Relaxed structures from a DFT study of B on C's site next to B on C's site in SiC (F-43m); 3C polytype

They can include metastable forms, forms that only their symmetry keeps from distorting, and reference structures, such as a clean host or a free molecule. Many lattices were held, and may come from another functional. Learned potentials proposed many of the starting structures, and made any amorphous part.

A supercell with the defect (2 B, 106 C and 108 Si atoms, charge +1, net moment 1 μB), relaxed in HSE06:
216
Lattice="0 13.0701 0 -13.0701 0 0 0 0 13.0701" pbc="T T T"
Si -8.713 0.002 0.001
Si -6.525 2.161 0.015
Si -2.165 2.172 0.013
Si -4.334 4.349 0.018
Si -13.064 4.356 0.002
Si -6.521 6.527 0.001
Si -2.174 6.534 0.004
Si -13.068 8.711 0.001
Si -8.715 8.721 0.002
Si -4.352 8.717 0.005
Si -10.892 10.892 0
Si -6.534 10.903 0.009
Si -2.172 10.888 0.006
Si -13.064 13.068 0.004
Si -4.347 13.059 0.018
C -11.978 1.091 1.089
C -7.625 1.083 1.095
C -3.26 1.087 1.099
C -9.8 3.273 1.081
C -5.439 3.264 1.096
C -1.083 3.269 1.096
C -11.973 5.447 1.08
C -7.62 5.447 1.085
C -3.256 5.446 1.101
C -9.798 7.624 1.081
C -5.443 7.626 1.09
C -1.088 7.625 1.091
C -11.979 9.801 1.088
C -7.622 9.804 1.088
C -3.264 9.801 1.096
C -9.803 11.98 1.087
C -5.442 11.977 1.101
C -1.085 11.979 1.093
Si -10.894 -0.001 2.174
Si -8.716 2.178 2.17
Si -4.351 2.177 2.184
Si 0.001 2.178 2.18
Si -10.894 4.357 2.17
Si -6.534 4.354 2.176
Si -2.176 4.355 2.185
Si -8.714 6.534 2.173
Si -4.356 6.533 2.18
Si -0.001 6.537 2.177
Si -10.895 8.712 2.174
Si -6.536 8.714 2.177
Si -2.177 8.712 2.181
Si -8.718 10.892 2.174
Si -4.353 10.89 2.183
Si 0 10.89 2.179
Si -6.535 13.068 2.177
Si -2.175 13.068 2.184
C -9.807 1.091 3.261
C -5.444 1.083 3.262
C -1.089 1.091 3.27
C -11.985 3.272 3.264
C -7.629 3.267 3.261
C -3.268 3.272 3.275
C -9.814 5.449 3.255
C -5.45 5.448 3.269
C -1.098 5.447 3.276
C -11.984 7.625 3.264
C -7.63 7.628 3.263
C -3.274 7.624 3.274
C -9.808 9.804 3.26
C -5.449 9.805 3.267
C -1.091 9.801 3.269
C -11.983 11.981 3.266
C -7.627 11.983 3.259
C -3.266 11.979 3.271
Si -10.903 2.176 4.345
Si -6.542 2.165 4.339
Si -8.735 4.355 4.334
Si -6.549 6.534 4.348
Si -8.72 8.72 4.348
Si -6.537 10.904 4.346
Si -8.723 13.066 4.343
Si -4.355 0.002 4.356
Si -0.004 -0.001 4.355
Si -2.181 2.18 4.36
Si -4.372 4.353 4.359
Si -0.008 4.357 4.355
Si -10.897 6.537 4.351
Si -2.192 6.54 4.368
Si -4.358 8.723 4.35
Si -0.004 8.713 4.354
Si -10.898 10.891 4.35
Si -2.178 10.892 4.356
C -11.987 1.092 5.442
C -7.628 1.079 5.433
C -3.268 1.09 5.447
C -5.452 3.245 5.428
C -9.813 3.264 5.435
C -1.098 3.273 5.448
C -11.994 5.449 5.435
C -7.657 5.444 5.418
C -9.809 7.632 5.439
C -5.471 7.642 5.444
C -11.987 9.803 5.441
C -7.637 9.83 5.425
C -3.272 9.802 5.448
C -9.812 11.986 5.436
C -5.446 11.984 5.441
C -1.092 11.98 5.445
C -3.309 5.443 5.485
C -1.098 7.624 5.45
Si -6.535 0 6.532
Si -2.177 0.002 6.534
Si -8.745 2.144 6.504
Si -4.357 2.176 6.541
Si -0.007 2.178 6.533
Si -6.603 4.305 6.471
Si -10.914 4.355 6.514
Si -8.724 6.54 6.523
Si -0.006 6.534 6.535
Si -4.377 6.605 6.541
Si -10.899 8.72 6.529
Si -2.177 8.721 6.534
Si -6.547 8.769 6.507
Si -8.723 10.909 6.526
Si -4.353 10.904 6.532
Si -0.003 10.893 6.53
Si -10.905 13.066 6.526
Si -2.187 4.351 6.554
C -9.815 1.079 7.621
C -5.442 1.083 7.624
C -1.083 1.083 7.624
C -7.644 3.209 7.604
C -3.25 3.242 7.637
C -11.987 3.267 7.62
C -9.83 5.445 7.591
C -1.095 5.447 7.629
C -11.985 7.628 7.619
C -3.274 7.637 7.647
C -7.665 7.714 7.584
C -9.823 9.83 7.612
C -5.445 9.82 7.621
C -1.09 9.804 7.626
C -11.989 11.983 7.621
C -7.628 11.986 7.621
C -3.263 11.983 7.624
B -5.583 5.344 7.775
Si -8.777 4.305 8.645
Si -8.716 0 8.714
Si -10.909 2.165 8.706
Si -6.525 2.161 8.723
Si -2.164 2.161 8.723
Si -0.002 4.354 8.715
Si -10.901 6.533 8.699
Si -2.178 6.527 8.727
Si -6.543 6.799 8.705
Si -0.002 8.714 8.713
Si -8.741 8.769 8.702
Si -4.335 8.764 8.72
Si -10.903 10.905 8.711
Si -6.535 10.908 8.714
Si -2.168 10.903 8.714
Si -4.348 13.068 8.718
Si 0 13.068 8.713
Si -4.311 4.291 8.794
B -7.473 5.344 9.666
C -11.985 1.083 9.804
C -7.624 1.083 9.806
C -3.243 1.065 9.812
C -9.82 3.245 9.795
C -5.399 3.174 9.85
C -1.083 3.264 9.809
C -11.979 5.447 9.798
C -3.241 5.439 9.839
C -9.804 7.642 9.777
C -1.089 7.625 9.805
C -5.41 7.704 9.839
C -11.981 9.805 9.799
C -7.627 9.82 9.803
C -3.25 9.826 9.812
C -9.807 11.984 9.802
C -5.442 11.984 9.807
C -1.078 11.977 9.805
Si -10.891 0.002 10.893
Si -4.32 2.126 10.928
Si -13.065 2.177 10.896
Si -8.707 2.176 10.891
Si -6.455 4.291 10.938
Si -2.159 4.35 10.915
Si -10.889 4.352 10.876
Si -4.347 6.532 10.901
Si 0.001 6.533 10.892
Si -8.707 6.605 10.872
Si -10.897 8.723 10.89
Si -2.173 8.716 10.896
Si -6.529 8.764 10.914
Si -13.066 10.89 10.894
Si -8.717 10.905 10.895
Si -4.347 10.907 10.901
Si -6.531 13.069 10.9
Si -2.16 13.059 10.902
C -9.763 5.443 11.94
C -9.801 1.09 11.98
C -5.436 1.065 12.005
C -1.079 1.086 11.988
C -7.611 3.242 11.999
C -11.974 3.272 11.98
C -3.25 3.255 11.998
C -5.41 5.439 12.007
C -1.078 5.447 11.992
C -11.974 7.624 11.974
C -7.602 7.637 11.975
C -3.263 7.629 11.985
C -9.8 9.802 11.977
C -5.436 9.826 11.998
C -1.083 9.801 11.984
C -11.977 11.979 11.982
C -7.625 11.983 11.985
C -3.256 11.98 11.992
Si -10.888 2.18 13.067
Si -8.695 4.351 13.062
Si -10.881 6.541 13.057
